Simulation summary

Calculations on tetragonal Bi₂O₂Te(103) grown on cubic AlAs(110) with r2SCAN+rVV10 yield an interface separation energy of 1.15 J/m^2, a shortest interfacial contact distance of 1.72 Å and a dipole-induced potential shift at the interface of -0.605 eV.

Calculations on bismuth scandium oxide (space group C2/c) with r2SCAN meta-GGA yield a magnetization M of 0.00 μB/atom.

Calculations on body-centered cubic Na(110) deposited on monoclinic YTaO₄(001) with r2SCAN+rVV10 with HSE06 band edges (remark: this method failed a lab check: a barrier's change between two metals on one substrate) yield an n-type Schottky barrier height of 0.338 eV and a p-type Schottky barrier height of 5.29 eV.

With HSE06 + SOC, we obtain for the InₓGa₁₋ₓSb (x = 0.125)–AlₓGa₁₋ₓSb (x = 0.3125) heterointerface, pseudomorphic on In₀.₃₁₂₅Ga₀.₆₈₇₅Sb(001) a conduction band discontinuity ΔEc (positive if higher in Al₀.₃₁₂₅Ga₀.₆₈₇₅Sb) of 0.341 eV, a valence band discontinuity ΔEv (positive if higher in In₀.₁₂₅Ga₀.₈₇₅Sb) of 0.129 eV, a theoretical Eg(In₀.₁₂₅Ga₀.₈₇₅Sb) of 0.250 eV and a theoretical Eg(Al₀.₃₁₂₅Ga₀.₆₈₇₅Sb) of 0.720 eV.

With r2SCAN+rVV10 with HSE06 band edges, we obtain for the rhombohedral RbHoS₂(0001)/hexagonal CdS(10-10) heterojunction (remark: 4f levels left out) a valence band discontinuity ΔEv (positive if higher in RbHoS₂) of 2.19 eV and a conduction band discontinuity ΔEc (positive if higher in RbHoS₂) of 3.16 eV.

Calculations on the columbite-type MgNb₂O₆(100)/tetragonal XeF₂(101) heterojunction with r2SCAN+rVV10 with HSE06 band edges yield a valence band discontinuity ΔEv (positive if higher in MgNb₂O₆) of 2.10 eV and a conduction band discontinuity ΔEc (positive if higher in MgNb₂O₆) of 3.40 eV.

With HSE06 hybrid DFT, we obtain for Si₂C₂H₃Cl₅ (space group P-1) a theoretical smallest valence-to-conduction band separation at the same k-point of 6.47 eV.

With r2SCAN meta-GGA, we obtain for potassium yttrium carbonate (space group C2/c) a magnetization M of 0.00 μB/atom.

With HSE06 + SOC, we obtain for In0.6875Al0.125Ga0.1875As0.875Sb0.125/In0.9375Al0.0625As on GaSb(001) a conduction band discontinuity ΔEc (positive if higher in In₀.₉₃₇₅Al₀.₀₆₂₅As) of -0.0890 eV, a valence band discontinuity ΔEv (positive if higher in In₀.₆₈₇₅Al₀.₁₂₅Ga₀.₁₈₇₅As₀.₈₇₅Sb₀.₁₂₅) of 0.126 eV, a theoretical Eg(In₀.₆₈₇₅Al₀.₁₂₅Ga₀.₁₈₇₅As₀.₈₇₅Sb₀.₁₂₅) of 0.321 eV and a theoretical Eg(In₀.₉₃₇₅Al₀.₀₆₂₅As) of 0.359 eV.

With r2SCAN+rVV10 with HSE06 band edges, we obtain for the rhombohedral Sb₂Te₃(0001)/scheelite-type CaZnF₄(001) heterojunction a valence band discontinuity ΔEv (positive if higher in Sb₂Te₃) of 5.46 eV and a conduction band discontinuity ΔEc (positive if higher in Sb₂Te₃) of -2.15 eV.

Calculations on tetragonal Ca₄Sb₂O(001) grown on cubic PbSe(100) with r2SCAN+rVV10 yield an interface separation energy of 0.615 J/m^2, a shortest interfacial contact distance of 2.92 Å and a dipole-induced potential shift at the interface of -0.220 eV.

With r2SCAN+rVV10 with HSE06 band edges, we obtain for face-centered cubic Ag(111) deposited on pyroxene-type BiGaO₃(100) (remark: this method failed a lab check: a barrier's change between two metals on one substrate) an n-type Schottky barrier height of 0.690 eV and a p-type Schottky barrier height of 2.25 eV.